the gas-phase addition W((CH3)3CN)2(N(CH3)2)2 + H2 → WH((CH3)3CNH)((CH3)3CN)(N(CH3)2)2 was studied in transition-state theory with Eckart tunneling on ωB97M-V//ωB97X-D3(BJ) (remark: not checked against measurements; may be far slower at low pressure), where its log₁₀ reaction probability per collision (100 °C, high-pressure limit) equals -24.5, its log₁₀ reaction probability per collision (200 °C, high-pressure limit) equals -20.4, its log₁₀ reaction probability per collision (300 °C, high-pressure limit) equals -17.6 and its log₁₀ reaction probability per collision (400 °C, high-pressure limit) equals -15.6.